Calculated properties

crystal  space group  theory  result
C10H13Cl2N3O4  P-1  r2SCAN+rVV10  C 2p orbital occupancy per atom 2.5; occupied C 2p band center relative to the valence band maximum -5.22 eV; H 1s orbital occupancy per atom 0.5; occupied H 1s band center relative to the valence band maximum -6.41 eV; O 2p orbital occupancy per atom 4.9; occupied O 2p band center relative to the valence band maximum -3.36 eV
AuZnAl4  P4/mmm  DFT (r2SCAN)  Au 5d orbital occupancy per atom 9.5; band center ε_5d − EF of occupied Au states -6.56 eV; Zn 3d orbital occupancy per atom 9.9; band center ε_3d − EF of occupied Zn states -8.24 eV; Al 3p orbital occupancy per atom 2.3; band center ε_3p − EF of occupied Al states -3.87 eV
Se2O2F2  C2  r2SCAN+rVV10  Se 4p orbital occupancy per atom 2.4; occupied Se 4p band center relative to the valence band maximum -5.17 eV; O 2p orbital occupancy per atom 4.6; occupied O 2p band center relative to the valence band maximum -3.62 eV; F 2p orbital occupancy per atom 5.4; occupied F 2p band center relative to the valence band maximum -4.88 eV
BaIrIn4  Pmma  DFT (r2SCAN)  In 5p orbital occupancy per atom 2.2; band center ε_5p − EF of occupied In states -2.91 eV
C6H10EuN3O11P2  C2/c  r2SCAN+rVV10  Eu 5d orbital occupancy per atom 1.2; occupied Eu 5d band center relative to the valence band maximum -3.98 eV; Eu 4f orbital occupancy per atom 6.1; occupied Eu 4f band center relative to the valence band maximum -0.92 eV; C 2p orbital occupancy per atom 2.6; occupied C 2p band center relative to the valence band maximum -5.24 eV
Fr2NaEuBr6  Fm-3m  r2SCAN+rVV10  Eu 5d orbital occupancy per atom 1.8; Eu 4f orbital occupancy per atom 6.3; occupied Eu 4f band center relative to the valence band maximum -1.02 eV; Br 4p orbital occupancy per atom 5.5; occupied Br 4p band center relative to the valence band maximum -1.02 eV
Ti5Pd4Zn  Pmmm  DFT (r2SCAN)  Ti 3d orbital occupancy per atom 2.9; band center ε_3d − EF of occupied Ti states -1.71 eV; Pd 4d orbital occupancy per atom 9.2; band center ε_4d − EF of occupied Pd states -3.83 eV; Zn 3d orbital occupancy per atom 9.9; band center ε_3d − EF of occupied Zn states -7.30 eV
BaRhSn2  Cmcm  DFT (r2SCAN)  Sn 5p orbital occupancy per atom 2.9; band center ε_5p − EF of occupied Sn states -2.66 eV
Ce3Rh2Si2  Pbcm  DFT (r2SCAN)  Ce 5d orbital occupancy per atom 2.2; band center ε_5d − EF of occupied Ce states -2.35 eV; Ce 4f orbital occupancy per atom 1.1; band center ε_4f − EF of occupied Ce states -0.49 eV; Rh 4d orbital occupancy per atom 8.3; band center ε_4d − EF of occupied Rh states -2.86 eV
CsRbNpF6  P-31c  r2SCAN+U  Np 5f orbital occupancy per atom 3.6; occupied Np 5f band center relative to the valence band maximum -0.82 eV; F 2p orbital occupancy per atom 5.6; occupied F 2p band center relative to the valence band maximum -3.55 eV
Al11S16  P-4m2  DFT (r2SCAN)  Al 3p orbital occupancy per atom 1.6; S 3p orbital occupancy per atom 4.7; band center ε_3p − EF of occupied S states -5.50 eV
Cu2HfGe  Cmcm  DFT (r2SCAN)  Cu 3d orbital occupancy per atom 9.7; band center ε_3d − EF of occupied Cu states -3.86 eV; Hf 5d orbital occupancy per atom 3.2; band center ε_5d − EF of occupied Hf states -2.96 eV; Ge 4s orbital occupancy per atom 1.4; band center ε_4s − EF of occupied Ge states -9.84 eV
ThMgZn4  P6/mmm  DFT (r2SCAN)  Th 6d orbital occupancy per atom 3.9; band center ε_6d − EF of occupied Th states -1.75 eV; Th 5f orbital occupancy per atom 0.4; band center ε_5f − EF of occupied Th states -1.34 eV; Zn 3d orbital occupancy per atom 10; band center ε_3d − EF of occupied Zn states -7.34 eV
Ti3Ta  Cmcm  DFT (r2SCAN)  Ti 3d orbital occupancy per atom 2.9; band center ε_3d − EF of occupied Ti states -1.37 eV; Ta 5d orbital occupancy per atom 4.2; band center ε_5d − EF of occupied Ta states -1.88 eV
C4H10SeSn  P21/c  r2SCAN+rVV10  Sn 5s orbital occupancy per atom 1.1; occupied Sn 5s band center relative to the valence band maximum -7.72 eV; Sn 5p orbital occupancy per atom 1.9; C 2p orbital occupancy per atom 3.6; occupied C 2p band center relative to the valence band maximum -4.84 eV; H 1s orbital occupancy per atom 0.6
La2Ir4InGa3  P-4m2  DFT (r2SCAN)  In 5s orbital occupancy per atom 1.1; band center ε_5s − EF of occupied In states -6.29 eV; In 5p orbital occupancy per atom 1.9; band center ε_5p − EF of occupied In states -3.75 eV; Ga 4s orbital occupancy per atom 1.1; band center ε_4s − EF of occupied Ga states -7.07 eV
BaCuB2O5  C2  DFT (r2SCAN)  Ba 5p orbital occupancy per atom 5.9; occupied Ba 5p band center relative to the valence band maximum -11.11 eV; Cu 3d orbital occupancy per atom 9.2; occupied Cu 3d band center relative to the valence band maximum -1.83 eV; B 2p orbital occupancy per atom 1.1; occupied B 2p band center relative to the valence band maximum -5.36 eV
FeSiB  C2/m  DFT (r2SCAN)  Fe 3d orbital occupancy per atom 6.9; band center ε_3d − EF of occupied Fe states -2.98 eV; Si 3p orbital occupancy per atom 2.6; band center ε_3p − EF of occupied Si states -5.60 eV; B 2p orbital occupancy per atom 2.7; band center ε_2p − EF of occupied B states -5.15 eV
In2O(AsO4)  P-1  DFT (r2SCAN)  As 4p orbital occupancy per atom 1.2; occupied As 4p band center relative to the valence band maximum -5.97 eV; O 2p orbital occupancy per atom 4.9; occupied O 2p band center relative to the valence band maximum -3.48 eV
K2AgCdBr5  Cmc21  r2SCAN+rVV10  K 3p orbital occupancy per atom 6.0; occupied K 3p band center relative to the valence band maximum -12.21 eV; Ag 4d orbital occupancy per atom 9.9; occupied Ag 4d band center relative to the valence band maximum -1.96 eV; Cd 4d orbital occupancy per atom 10; occupied Cd 4d band center relative to the valence band maximum -7.70 eV
Ba3AsS  P21/m  r2SCAN+rVV10  Ba 5p orbital occupancy per atom 6.0; band center ε_5p − EF of occupied Ba states -14.25 eV; As 4s orbital occupancy per atom 1.8; band center ε_4s − EF of occupied As states -9.69 eV; As 4p orbital occupancy per atom 5.0; band center ε_4p − EF of occupied As states -1.75 eV
CaPtGe2  Cmcm  DFT (r2SCAN)  Pt 5d orbital occupancy per atom 9.0; band center ε_5d − EF of occupied Pt states -4.02 eV; Ge 4s orbital occupancy per atom 1.5; band center ε_4s − EF of occupied Ge states -8.80 eV; Ge 4p orbital occupancy per atom 3.0; band center ε_4p − EF of occupied Ge states -3.33 eV
KGeH2  P1  DFT (r2SCAN)  H 1s orbital occupancy per atom 1.1; occupied H 1s band center relative to the valence band maximum -4.48 eV
NbV2Al  P4/mmm  DFT (r2SCAN)  Nb 4d orbital occupancy per atom 4.4; band center ε_4d − EF of occupied Nb states -2.14 eV; V 3d orbital occupancy per atom 3.9; band center ε_3d − EF of occupied V states -1.73 eV; Al 3p orbital occupancy per atom 2.5; band center ε_3p − EF of occupied Al states -2.73 eV